First-principles data

Within DD-PBE0 on HSE06 geometries, a complex of fluorine in an interstitial position and a substitutional arsenic dopant (F_{i}–As_{Si}) in silicon (charge +1, spin 1/2, about Cs symmetry, nucleus: Si with 4 Si at 2.35 to 2.36 Å, 4.4 Å from the atom with the most spin) (remark: this charge is never the stable one; probably depends on the cell's size; the isotropic part lacks core polarization) is found to have a ²⁹Si isotropic hyperfine coupling constant of -24.6 MHz and a b(²⁹Si) (A∥ = a + 2b) of -0.17 MHz.

Boron incorporated on the silicon sublattice (BSi) in 3C-silicon carbide (3C polytype, charge 0, spin 1/2, about C3v symmetry, nucleus: Si with 4 C at 1.86 to 1.90 Å, 1.86 Å from the atom with the most spin, mean of 3 alike) was studied in PBEsol on HSE06 geometries (remark: the isotropic part lacks core polarization), where its ²⁹Si isotropic hyperfine coupling constant equals 17.7 MHz and its b(²⁹Si) (A∥ = a + 2b) equals 0.16 MHz.